DFT results

| compound | symmetry | system | method | result |
|---|---|---|---|---|
| Tl3ClBr2 | P-3m1 | - | SevenNet-l3i5 (machine-learned potential) | Voigt–Reuss–Hill shear modulus 5.67 GPa; Hill Young's modulus E_H 15.49 GPa; elastic modulus C11 26.75 GPa; elastic modulus C12 14.49 GPa; elastic modulus C13 17.03 GPa; elastic modulus C33 23.21 GPa |
| YIr2In | P63/mmc | - | MACE-MPA-0 (machine-learned potential) | Voigt–Reuss–Hill shear modulus 40.74 GPa; Hill Young's modulus E_H 110.7 GPa; elastic modulus C11 179.2 GPa; elastic modulus C12 115.7 GPa; elastic modulus C13 101.2 GPa; elastic modulus C33 177.6 GPa |
| Ga2Al2N3P | R3m | - | PET-MAD-S 1.6 (machine-learned potential) | Voigt–Reuss–Hill shear modulus 80.28 GPa; Hill Young's modulus E_H 206.4 GPa; elastic modulus C11 270.4 GPa; elastic modulus C12 104.6 GPa; elastic modulus C13 88.17 GPa; elastic modulus C33 345.9 GPa |
| V11Ni | Immm | - | PET-OMat-S (machine-learned potential) | Voigt–Reuss–Hill shear modulus 33.07 GPa; Hill Young's modulus E_H 93.41 GPa; VRH Poisson's ratio 0.412; longitudinal wave speed c_L in a polycrystal 5.838 km/s; transverse sound velocity v_t of the polycrystalline aggregate 2.256 km/s; Debye temperature from elastic constants 322.4 K |
| CsAcTe2 | P63/mmc | - | SevenNet-l3i5 (machine-learned potential) | Voigt–Reuss–Hill shear modulus 7.69 GPa; Hill Young's modulus E_H 20.42 GPa; elastic modulus C11 33.10 GPa; elastic modulus C12 17.77 GPa; elastic modulus C13 14.36 GPa; elastic modulus C33 22.82 GPa |
| MoPt4Ni4 | I4/mmm | - | PET-OMat-S (machine-learned potential) | Voigt–Reuss–Hill shear modulus 83.52 GPa; Hill Young's modulus E_H 222.2 GPa; elastic modulus C11 337.3 GPa; elastic modulus C12 131.1 GPa; elastic modulus C13 180.2 GPa; elastic modulus C33 303.8 GPa |
| Nb2V3Pt | Cmmm | - | SevenNet-l3i5 (machine-learned potential) | Voigt–Reuss–Hill shear modulus 34.65 GPa; Hill Young's modulus E_H 97.92 GPa; VRH Poisson's ratio 0.413; longitudinal wave speed c_L in a polycrystal 4.958 km/s; transverse sound velocity v_t of the polycrystalline aggregate 1.908 km/s; Debye temperature from elastic constants 258.3 K |
| CsMnBiCl6 | P312 | - | PET-OMat-S (machine-learned potential) | Voigt–Reuss–Hill shear modulus 5.82 GPa; Hill Young's modulus E_H 15.36 GPa; elastic modulus C11 27.64 GPa; elastic modulus C12 15.04 GPa; elastic modulus C13 7.34 GPa; elastic modulus C33 18.28 GPa |
| Zr3Bi2As | Cmcm | on the lattice of Zr3Bi2Sb | PET-OMAD-S (machine-learned potential) | Voigt–Reuss–Hill shear modulus 47.51 GPa; Hill Young's modulus E_H 118.1 GPa; VRH Poisson's ratio 0.243; longitudinal wave speed c_L in a polycrystal 3.970 km/s; transverse sound velocity v_t of the polycrystalline aggregate 2.313 km/s; Debye temperature from elastic constants 265.2 K |
| Sn2As2Se5 | P-3m1 | - | rev-vdW-DF2 | Voigt–Reuss–Hill shear modulus 27.79 GPa; Hill Young's modulus E_H 69.04 GPa; elastic modulus C11 93.74 GPa; elastic modulus C12 28.42 GPa; elastic modulus C13 30.24 GPa; elastic modulus C33 51.87 GPa |
| MgRhF6 | P3 | - | SevenNet-0 (machine-learned potential) | Voigt–Reuss–Hill shear modulus 20.53 GPa; Hill Young's modulus E_H 46.40 GPa; maximum zone-centre vibrational frequency of the computational cell 621.9 cm^-1; ΔE relative to the R-3 configuration 55.39 meV per atom; VRH Poisson's ratio 0.130; longitudinal wave speed c_L in a polycrystal 3.632 km/s |
| CoNiW2P4 | P-3m1 | - | SevenNet-0 (machine-learned potential) | Voigt–Reuss–Hill shear modulus 38.31 GPa; Hill Young's modulus E_H 107.3 GPa; elastic modulus C11 190.9 GPa; elastic modulus C12 162.1 GPa; elastic modulus C13 164.8 GPa; elastic modulus C33 288.0 GPa |